HgS4Sn2Zn in C2/m
functional: PBEsol
cell volume per atom: 21 Å3/atom

O4Tl3V in Imm2, -0.75% axial strain in the [100] direction
functional: r2SCAN
cell volume per atom: 20 Å3/atom

PtS2Se2Ti in P-3m1, under 6 GPa pressure
functional: HSE06+D3(BJ)
cell volume per atom: 17 Å3/atom

IrZr2 in I4/mcm, under +4.5% shear between [100] and [001]
functional: HSE06
lowest zone-centre optic mode frequency (negative when imaginary): 86.29 cm^-1

PbMgCd2Zn2Se6 in Cm
functional: PBEsol
remark: doubtful: the cell and its end members may not have kept one structure
excess enthalpy over a mechanical mixture of Cm PbCd3Zn2Se6 and Cm PbMg3Zn2Se6: 0.433 meV per atom

LaInF4 in C2/c
functional: HSE03+SOC
calculated E_gap: 3.8 eV

Ag2GeO6Te in R3
functional: HSE06
density ρ: 6.538 g cm⁻³
average nearest-neighbor distance ⟨dNN⟩: 2.003 Å
lattice parameter a: 5.117 Å
lattice constant c: 17.20 Å
average Ge-site bond length (6 nearest neighbors): 1.905 Å

Fe2RuZn3 in P4/mmm
functional: r2SCAN
lowest zone-centre optic mode frequency (negative when imaginary): 110.3 cm^-1

Pt5Rh in Cmmm, +3% (010) biaxial strain
functional: PBEsol
DOS within ~0.2 eV of EF: 1.868 states/eV per atom
strain energy Es: 22.52 meV per atom
mean in-plane normal stress in the tension-positive convention: 7.197 GPa

CHfMo3N3 in P4mm
functional: r2SCAN
cell volume per atom: 11 Å3/atom

Cl4CuSc in I-4
functional: vdW-DF-cx
lowest zone-centre optic mode frequency (negative when imaginary): 59.03 cm^-1

Al5Ir in Pmmm, +1.6% (010) biaxial strain
functional: PET-OMAD-S (machine-learned potential)
cell volume per atom: 15 Å3/atom

O3PbSn in R-3
functional: G0W0+BSE
binding energy of the lowest zero-momentum exciton: 0.528 eV
spectral position of the lowest-energy bright exciton: 4.412 eV
real part of the complex refractive index at 589 nm with excitonic effects: 2.174

Cl5LiSn2 in P1
functional: evGW0@r2SCAN
calculated E_gap: 4.0 eV

Br2ClI3KRbZr in P1
functional: PET-OMat-S (machine-learned potential)
cell volume per atom: 42 Å3/atom

Li2NbSe6Ta in R3
functional: HISS+SOC
bulk elastic modulus: 49 GPa